DFT results

TaNbO2I6 in Cm by HSE06+D3(BJ) (remark: doubtful: the cell and its end members may not have kept one structure) -> energy relative to the composition-weighted average of NbOI₃ and TaOI₃ in their C2/m forms -0.130 meV atom⁻¹